DFT results

When a t-Hf0.5Zr0.5O2 (110) slab in vacuum (P42/nmc, 6 cation layers) (indexed on a 3.6 × 3.6 × 5.2 Å cell, Hf and Zr in alternate planes, with 1 HCl taken up on each face per 26 Å² cell) is calculated with HSE06 on r2SCAN+rVV10 geometries (remark: this method missed its lab check; it may have no barrier to the lower form; sensitive to the arrangement of H; only metastable; the k-mesh can miss a band edge), the ionisation energy (from the bulk band edge, mean of both faces) is 8.48 eV.

We ran one-shot HSE06 on r2SCAN+rVV10 orbitals and geometries on a free-standing (111) film of 5 cation layers cut from polar orthorhombic (Pca21) HfO2 (polar axis c, at +1.5% biaxial strain, bare) (remark: this method missed its lab check; the k-mesh can miss a band edge) and found that its ionisation energy (from the bulk band edge, polarization's positive face) is 7.19 eV and its ionisation energy (from the bulk band edge, polarization's negative face) is 9.00 eV.

When a free-standing (100) film of 5 cation layers cut from monoclinic (P21/c) ZrO2 (bare) is calculated with one-shot HSE06 on r2SCAN+rVV10 orbitals and geometries (remark: not checked against measurements; the k-mesh can miss a band edge), the ionisation energy (face with the higher vacuum level) is 8.22 eV, the ionisation energy (face with the lower vacuum level) is 7.95 eV, the electron affinity (face with the higher vacuum level) is 3.07 eV, the electron affinity (face with the lower vacuum level) is 2.81 eV and the calculated band gap (counting any surface states) is 5.14 eV.